Calculated properties

- ScGe (Cmcm): r²SCAN density of states within about 0.2 eV of the Fermi level 0.470 states/eV per atom, mean Fermi velocity 4.774 10⁵ m/s
- NbSb4 (No. 15): GGA-PBEsol density of states within about 0.2 eV of the Fermi level 0.497 states/eV per atom